Simulation summary

Li3NbTe2S2 (Cmm2)
functional: LDA
remark: doubtful: it includes the strain energy of another functional's geometry
energy of mixing from Li3NbS4 and Li3NbTe4 in the P-43m structure: -12.07 meV/atom